Computed values

## orthorhombic Ti-Cu compound TiCu<sub>3</sub> (100) surface (Pmmn, #59), 8.5 Å thick layer
rev-vdW-DF2 results
near-Fermi-level density of states (DOS, window half-width ≈ 0.2 eV): 0.825 states/eV per atom

## monoclinic rubidium oxide RbO<sub>2</sub> (C2/c, #15)
r2SCAN-L results
near-Fermi-level density of states (DOS, window half-width ≈ 0.2 eV): 1.763 states/eV per atom